First-principles data

We ran HSE06 on r²SCAN+rVV10 geometries on polar orthorhombic (Pca21) Hf0.5Zr0.5O2 with Al on 6.25% of the cation sites and H on 3.12% of the anion sites (stress-free boundary conditions, one quasirandom Hf15Zr15Al2O62H2 simulation cell, whole-cell polarization switching that swaps polar and spacer layers) (remark: not checked against measurements; the saddle didn't fully converge; the band's highest image may be no saddle) and found that its switching barrier is 53.3 meV per formula unit.
When polar orthorhombic (Pca21) ZrO2 with Ce on 6.25% of the cation sites ((111) film at +1% biaxial strain, one quasi-random Zr30Ce2O64 cell, uniform polarization reversal with oxygen crossing the cation planes, through Pbcm) is calculated with r²SCAN (remark: not checked against measurements), the switching barrier is 150.9 meV per formula unit, the energy of the reversed state relative to the start, with the dopants left in place is -2.8 meV per formula unit and the spontaneous polarization (half the charge switched along c) is 71.5 μC/cm².
When wurtzite GaN with Sr on 12.5% of the cation sites and Zr on 12.5% of the cation sites (stress-free, one quasi-random Ga36Sr6Zr6N48 cell, lowest unconstrained path found for polarization reversal in 48 formula units) is calculated with r²SCAN (remark: not checked against measurements), the switching barrier is 65.2 meV per formula unit.
We ran GGA-PBEsol on polar orthorhombic (Pca21) ZrO2 ((011) film at +3% biaxial strain, uniform polarization reversal with the polar and spacer layers swapping roles) (remark: not checked against measurements) and found that its switching barrier is 41.3 meV per formula unit and its spontaneous polarization (half the charge switched along c) is 44.7 μC/cm².
When polar orthorhombic (Pca21) Hf0.5Zr0.5O2 with Er on 6.25% of the cation sites and compensating vacancies on 1.56% of the O sites (biaxially strained (-2%) (001) film, single Hf15Zr15Er2O63 SQS, coherent polarization reversal, O-crossing path through Pbcm (cation planes traversed)) is calculated with r²SCAN+rVV10 (remark: not checked against measurements), the switching barrier is 133.4 meV per formula unit, the energy of the reversed state relative to the start, with the dopants left in place is 2.6 meV per formula unit and the spontaneous polarization (half the charge switched along c) is 65.7 μC/cm².
When wurtzite AlN with Mg on 25% of the cation sites and Hf on 25% of the cation sites, with the dopants filling whole columns along c (stress-free, Al24Mg12Hf12N48 cell, lowest unconstrained path found for polarization reversal in 48 formula units) is calculated with r²SCAN+rVV10 (remark: not checked against measurements), the switching barrier is 43.6 meV per formula unit.
When polar orthorhombic Hf0.5Zr0.5O2 (space group 29) with a cation-site Sn fraction of 6.25% ((001) thin film, in-plane biaxial strain -2%, one Hf15Zr15Sn2O64 quasirandom supercell, homogeneous ferroelectric switching along the polar/spacer layer-exchange path) is calculated with r²SCAN (remark: not checked against measurements), the switching barrier is 66.1 meV per formula unit, the energy of the reversed state relative to the start, with the dopants left in place is 0.1 meV per formula unit and the spontaneous polarization (half the charge switched along c) is 57.5 μC/cm².